First-principles data

crystal & symmetry & system & method & remark & result \\
\hline
anatase TiO2 & I41/amd & interstitial Mo & DD-RSH-CAM & - & ε(+3/+2) − E$_v$ 3.91 eV; E$_c$ − ε(+3/+2) 0.73 eV \\
cubic Y2O3 & Ia-3 & Cl on O's site & HSE06 & further charges may be stable & ε(+1/0) − E$_v$ 4.87 eV; E$_c$ − ε(+1/0) 0.78 eV; ε(0/−1) − E$_v$ 5.49 eV; E$_c$ − ε(0/−1) 0.16 eV \\
matlockite-type strontium fluorochloride & - & Sr-site vacancy ($\mathrm{V_{Sr}}$) & HSE06 & - & ε(+2/0) − E$_v$ 0.81 eV; E$_c$ − ε(+2/0) 6.55 eV; ε(0/−2) − E$_v$ 1.82 eV; E$_c$ − ε(0/−2) 5.55 eV \\
BeSiAsP & No. 9 & Be-site vacancy ($\mathrm{V_{Be}}$) & r2SCAN with HSE06 band edges & further charges may be stable & ε(−1/−2) − E$_v$ 0.74 eV; E$_c$ − ε(−1/−2) 0.97 eV \\